DFT results

InGaSnGe2Te (Pmma) | r2SCAN+rVV10 | calculated band gap: 0.0 eV
SrRhAl (Cmcm) | DFT (r2SCAN) | density: 5.50 g/cm³ | energy above competing phases: 175 meV/atom | cohesive energy: 4.21 eV/atom | states at Fermi level: 0.47 per eV per atom
trigonal GeSbSe (P3̄m1, No. 164) | r2SCAN+rVV10 | density: 5.46 g/cm³ | energy above competing phases: 63 meV/atom | cohesive energy: 3.28 eV/atom | states at Fermi level: 0.03 per eV per atom
orthorhombic Sc₆Hf₂H₁₅ (Imm2, No. 44) | DFT (r2SCAN) | shear modulus: 73 GPa | Young's modulus: 179 GPa